Calculations on La6SiSe2S3 (C2/m) with r2SCAN+rVV10 yield a σ_abs/V for a small spherical nanoparticle in water at λ = 400–700 nm of 23 μm²/μm³ and a σ_abs/V for a small spherical nanoparticle in water at λ = 700–1350 nm of 19 μm²/μm³.

Calculations on MgRhCuGa (F-43m) with r2SCAN yield a σ_abs/V for a small spherical nanoparticle in water at λ = 400–700 nm of 29 μm²/μm³ and a σ_abs/V for a small spherical nanoparticle in water at λ = 700–1350 nm of 4.5 μm²/μm³.

With r2SCAN, we obtain for Mn3NiRh4 (Pmmm) a σ_abs/V for a small spherical nanoparticle in water at λ = 400–700 nm of 9.1 μm²/μm³ and a σ_abs/V for a small spherical nanoparticle in water at λ = 700–1350 nm of 3.9 μm²/μm³.

With r2SCAN, we obtain for LaPd8Ga4 (I4/mmm) a σ_abs/V for a small spherical nanoparticle in water at λ = 400–700 nm of 18 μm²/μm³ and a σ_abs/V for a small spherical nanoparticle in water at λ = 700–1350 nm of 5.6 μm²/μm³.

Calculations on BiFeSbO6 (P312) with r2SCAN+U yield a σ_abs/V for a small spherical nanoparticle in water at λ = 400–700 nm of 9.3 μm²/μm³ and a σ_abs/V for a small spherical nanoparticle in water at λ = 700–1350 nm of 13 μm²/μm³.

With r2SCAN, we obtain for Hf2Rh3Zn2 (C2/m) a σ_abs/V for a small spherical nanoparticle in water at λ = 400–700 nm of 14 μm²/μm³ and a σ_abs/V for a small spherical nanoparticle in water at λ = 700–1350 nm of 5.2 μm²/μm³.

Calculations on AuSn4 (I41/a) with r2SCAN yield a σ_abs/V for a small spherical nanoparticle in water at λ = 400–700 nm of 8.5 μm²/μm³ and a σ_abs/V for a small spherical nanoparticle in water at λ = 700–1350 nm of 1.9 μm²/μm³.

With r2SCAN, we obtain for Mg2TiGa (P4/mmm) a σ_abs/V for a small spherical nanoparticle in water at λ = 400–700 nm of 15 μm²/μm³ and a σ_abs/V for a small spherical nanoparticle in water at λ = 700–1350 nm of 3.5 μm²/μm³.